Simulation summary

Q: What does r²SCAN give for TiZr2HfS4O4 [C2]?
A: The directionally averaged hole effective mass (harmonic mean) is 0.360 m_e.

Task: estimate the r²SCAN+D4 result for AlBa2LiS4 [P2_1/m].
Answer: directionally averaged hole effective mass (harmonic mean) 0.791 m_e

Task: estimate the r²SCAN result for Ba3CaTe4 [Cmmm].
Answer: directionally averaged hole effective mass (harmonic mean) 0.404 m_e

Q: What does r²SCAN give for Ba6Sc3AlO12 [Amm2]?
A: The directionally averaged hole effective mass (harmonic mean) is 1.486 m_e and the mixing energy relative to Ba3Al2O6 and Ba3Sc2O6 in the I4/mmm structure is -0.029 meV/atom.

Q: What does r²SCAN+D3(BJ) give for Bi3SbS6 [Cmc21]?
A: The directionally averaged hole effective mass (harmonic mean) is 1.300 m_e.

Q: What does r²SCAN+D3(BJ) give for H3OBr [R3m]?
A: The directionally averaged hole effective mass (harmonic mean) is 1.336 m_e.

Task: estimate the r²SCAN+D3(BJ) result for a two-dimensional crystal of PtS2 [R-3m] (3-layer stack).
Answer: directionally averaged hole effective mass (harmonic mean) 0.841 m_e

Task: estimate the GLLB-SC result for Sr5N2Se2 [C2/m].
Answer: directionally averaged hole effective mass (harmonic mean) 2.036 m_e

Q: What does r²SCAN give for Hg2CdZn2Se2Te3 [Cm]?
A: The directionally averaged hole effective mass (harmonic mean) is 0.128 m_e and the mixing energy relative to Cd3Hg2Se2Te3 and Zn3Hg2Se2Te3 in the Cm structure is 2.335 meV/atom.

Task: estimate the r²SCAN result for Zr3PbSrO8 [Cm] (remark: doubtful).
Answer: directionally averaged hole effective mass (harmonic mean) 1.460 m_e

Q: What does LDA give for a two-dimensional crystal of CaS2C2O6F6 [R-3] (2-layer stack)?
A: The directionally averaged hole effective mass (harmonic mean) is 2.463 m_e.

Q: What does optPBE-vdW give for Cd3Mg2Se2Te3 [I-4m2]?
A: The directionally averaged hole effective mass (harmonic mean) is 0.304 m_e.

Task: estimate the r²SCAN result for Cu2LiSbS4 [Pc].
Answer: directionally averaged hole effective mass (harmonic mean) 0.323 m_e

Task: estimate the r²SCAN result for GaAlAg2Te4 [P2_1].
Answer: directionally averaged hole effective mass (harmonic mean) 0.775 m_e and mixing energy relative to AgGaTe2 and AgAlTe2 in the P21/c structure 1.303 meV/atom

Task: estimate the r²SCAN result for PbN3Br [P2_1/m] (remark: doubtful).
Answer: directionally averaged hole effective mass (harmonic mean) 1.238 m_e

Task: estimate the optPBE-vdW result for Cs2KRbTeSe5 [Cm].
Answer: directionally averaged hole effective mass (harmonic mean) 1.749 m_e and mixing energy relative to Cs2KRbTe6 and Cs2KRbSe6 in the Cm structure -24.68 meV/atom

Task: estimate the rVV10 result for a two-dimensional crystal of ZrHfS2Se2 [C2/m] (2-layer stack).
Answer: directionally averaged hole effective mass (harmonic mean) 0.227 m_e

Q: What does r²SCAN+D3(BJ)-ATM give for Sc2YLaO6 [Pmn2_1] (remark: doubtful)?
A: The directionally averaged hole effective mass (harmonic mean) is 1.084 m_e.

Q: What does PBEsol+D3(BJ) give for K2InGaTe4 [I-4] (remark: doubtful: it relaxed to a cell whose proportions differ from the given one's by over 8%)?
A: The directionally averaged hole effective mass (harmonic mean) is 0.331 m_e.

Task: estimate the r²SCAN+D3(BJ) result for a sheet of WMoS4 [Pc] (1 layer) (remark: doubtful).
Answer: directionally averaged hole effective mass (harmonic mean) 2.618 m_e

Q: What does r²SCAN+D3(BJ) give for a two-dimensional crystal of Ga2SeS [Pm] (2-layer stack) (remark: doubtful)?
A: The directionally averaged hole effective mass (harmonic mean) is 4.105 m_e.

Q: What does r²SCAN give for NbScO4 [Cmmm]?
A: The directionally averaged hole effective mass (harmonic mean) is 2.048 m_e.

Q: What does PBEsol give for a sheet of CdI2-type SiS2 [P-3m1] (1 layer)?
A: The directionally averaged hole effective mass (harmonic mean) is 0.323 m_e.

Task: estimate the r²SCAN+D3(BJ) result for P4SeS5 [P1] (remark: doubtful).
Answer: directionally averaged hole effective mass (harmonic mean) 3.030 m_e

Q: What does HSE06 give for AgZnCdTlS4 [I-4]?
A: The directionally averaged hole effective mass (harmonic mean) is 0.343 m_e and the mixing energy relative to AgCd2TlS4 and AgZn2TlS4 in the I-42m structure is -1.585 meV/atom.

Task: estimate the r²SCAN+D3(BJ) result for Te5S [P1] (remark: doubtful).
Answer: directionally averaged hole effective mass (harmonic mean) 0.218 m_e

Q: What does LDA give for ZrCu2Tl2S4 [C2/m] (remark: doubtful: the gap is so narrow that the bands may be inverted)?
A: The directionally averaged hole effective mass (harmonic mean) is 0.679 m_e.

Task: estimate the r²SCAN+D3(BJ) result for a two-dimensional crystal of AsP5 [Cm] (2-layer stack).
Answer: directionally averaged hole effective mass (harmonic mean) 0.309 m_e

Task: estimate the LDA result for a two-dimensional crystal of Mn2PbBr6 [C2/m] (layer number N = 1) (remark: doubtful).
Answer: directionally averaged hole effective mass (harmonic mean) 0.786 m_e

Q: What does SOGGA give for a two-dimensional crystal of MnV2Br6 [C2/m] (layer number N = 1) (remark: not the ground state; doubtful: the gap is so narrow that the bands may be inverted)?
A: The directionally averaged hole effective mass (harmonic mean) is 3.927 m_e.

Q: What does r²SCAN+D3(BJ) give for a two-dimensional crystal of VMgI4 [P2/m] (2-layer stack)?
A: The directionally averaged hole effective mass (harmonic mean) is 2.530 m_e and the maximum local spin moment is 2.796 Bohr magnetons.

Q: What does rVV10 give for ZnYPS [R-3m]?
A: The directionally averaged hole effective mass (harmonic mean) is 0.362 m_e, the modulus of rigidity (Hill average) is 23.14 GPa, the E_VRH is 59.34 GPa, the stiffness matrix element C11 is 117.1 GPa and the stiffness matrix element C12 is 39.75 GPa.